Within DD-r²SCANH, yttrium copper sulfide (YCuS₂) (P3m1) is found to have a calculated energy band gap of 2.58 eV.
MnGaAl3 (Imma) (spins alternating (110) planes) was studied in LDA, where its net spin moment equals 0.00 μ_B/atom.
Within r²SCAN, TaTiSi4 (P2/c) (+1.5% biaxial strain in the (100) plane, other dimensions held) is found to have a density of states within about 0.4 eV of the Fermi energy of 0.286 states/eV per atom, a strain energy per atom of 8.019 meV/atom and a mean in-plane stress (negative in compression) of 5.773 GPa.
tungsten platinum gallium sulfide (W₄PtGaS₈) (F-43m) was studied in GGA-PBEsol, where its Voigt–Reuss–Hill shear modulus equals 15.65 GPa, its VRH Young's modulus equals 45.29 GPa, its elastic stiffness coefficient c11 equals 152.4 GPa, its elastic stiffness coefficient c12 equals 138.2 GPa, its elastic stiffness coefficient c44 equals 26.32 GPa and its isotropic Poisson ratio (VRH) equals 0.447.